Simulation summary

Calculations on MgZn3Sn2O8 in Pm with PBE (remark: doubtful: the cell and its end members may not have kept one structure) yield an energy of mixing ΔE_mix (reference states: Mg2SnO4 and Zn2SnO4, both in space group Pbam) of 4.317 meV/atom.
Calculations on orthorhombic SnZnMgO4 in Pmc21, no. 26 with MACE-MPA-0 (machine-learned potential) (remark: doubtful: the cell and its end members may not have kept one structure) yield an energy of mixing ΔE_mix (reference states: Mg2SnO4 and Zn2SnO4, both in space group Pbam) of 3.269 meV/atom.